Calculated properties

| formula | space group | case | theory | remark | highest-frequency Γ mode without LO–TO splitting [1/cm] |
|---|---|---|---|---|---|
| Rb2GeF4Br2 | I4/mmm | +1.5% biaxial strain in the (100) plane | PBEsol | without LO-TO splitting | 552 |
| NiRu<sub>2</sub>W | P4/mmm, tetragonal | uniaxial strain ε = -2% along [001] | PBEsol | without LO-TO splitting | 239 |
| GePb<sub>2</sub>Te<sub>3</sub> | P-3m1, trigonal | under 2 GPa | HSE06 | without LO-TO splitting | 150 |
| SnCoCdSe<sub>4</sub> | I-4, tetragonal | - | PBEsol | not the ground state; without LO-TO splitting | 250 |